Simulation summary

* Zn4Al4Sb3AsTe4 in Pm: HSE06 calculated VBM–CBM gap 1.98 eV
* pyrite-type magnesium ditelluride, gap: own, wavelength: 1550, thickness: 500: r²SCAN with independent particles and HSEsol's gap, at long wavelengths n(0) (IPA) 2.93, static birefringence Δn (IPA) 0.000
* B6C in R-3m: r2SCAN crystallographic density Dx 2.36 g/cc, decomposition energy (negative if stable) 54 meV/atom, cohesion energy 6.44 eV per atom, density of states at the Fermi level 0.08 per eV per atom
* HfIrSn(10-11) surface in P-62m: r2SCAN surface energy 1.47 J/m2